Formula & Symmetry & Case & Theory & Remark & Result \\
\hline
orthorhombic Ti2BC & #38 & - & BLYP & - & electronic DOS in a window of about ±0.4 eV centered on the Fermi energy 0.415 states/eV per atom \\
orthorhombic NbW4Mo & #38 & - & HSE12s+SOC & - & electronic DOS in a window of about ±0.4 eV centered on the Fermi energy 0.326 states/eV per atom \\
rhombohedral B6C & #166 & - & SCAN & - & electronic DOS in a window of about ±0.4 eV centered on the Fermi energy 0.142 states/eV per atom \\
monoclinic Hf2Ti4C3N & #5 & - & r2SCAN & - & electronic DOS in a window of about ±0.4 eV centered on the Fermi energy 0.445 states/eV per atom; ω_max(Γ) of the simulation cell 646.4 cm-1; alloy formation enthalpy from the Immm parent compounds HfTi2N2 and HfTi2C2 -18.64 meV atom⁻¹ \\
Ca2NiRh & Immm & - & r2SCAN+rVV10 & - & electronic DOS in a window of about ±0.4 eV centered on the Fermi energy 0.489 states/eV per atom \\
trigonal VZr3Ti2N6 & #164 & cell parameters taken from HfZr3Ti2N6 & PBEsol & - & electronic DOS in a window of about ±0.4 eV centered on the Fermi energy 0.511 states/eV per atom \\
monoclinic Hf2Zr4BC3 & #5 & - & PBEsol & doubtful: it relaxed to a cell whose proportions differ from the given one's by over 8% & electronic DOS in a window of about ±0.4 eV centered on the Fermi energy 0.463 states/eV per atom; shear modulus (VRH average) 108.5 GPa; polycrystalline Young's modulus (Hill) 267.1 GPa; ω_max(Γ) of the simulation cell 609.8 cm-1; alloy formation enthalpy from the Immm parent compounds HfZr2C2 and HfZr2B2 -1.606 meV atom⁻¹; VRH Poisson's ratio 0.231 \\
Fe2BiSbO8 & Immm & - & LDA & - & electronic DOS in a window of about ±0.4 eV centered on the Fermi energy 0.427 states/eV per atom; maximum site-projected spin moment 3.679 μB \\
rhombohedral Ti3NbRu & #160 & - & SCAN & - & electronic DOS in a window of about ±0.4 eV centered on the Fermi energy 1.030 states/eV per atom \\
Ni4InSn7 & Amm2 & - & PBEsol & - & electronic DOS in a window of about ±0.4 eV centered on the Fermi energy 0.435 states/eV per atom; shear modulus (VRH average) 48.64 GPa; polycrystalline Young's modulus (Hill) 125.8 GPa; ω_max(Γ) of the simulation cell 194.6 cm-1; VRH Poisson's ratio 0.294; polycrystalline P-wave velocity 4.321 km s⁻¹ \\
monoclinic Ca2In4SiGe3 & #8 & - & r2SCAN & - & electronic DOS in a window of about ±0.4 eV centered on the Fermi energy 0.122 states/eV per atom; ω_max(Γ) of the simulation cell 287.1 cm-1; alloy formation enthalpy from the P-3m1 parent compounds CaIn2Ge2 and CaIn2Si2 0.317 meV atom⁻¹ \\
orthorhombic FeCoNiPt & #47 & - & HSE06 & - & electronic DOS in a window of about ±0.4 eV centered on the Fermi energy 0.302 states/eV per atom; spin polarization ratio near the Fermi energy -46.64 %; maximum site-projected spin moment 3.495 μB; alloy formation enthalpy from the P4/mmm parent compounds FeCoNi2 and FeCoPt2 -48.80 meV atom⁻¹ \\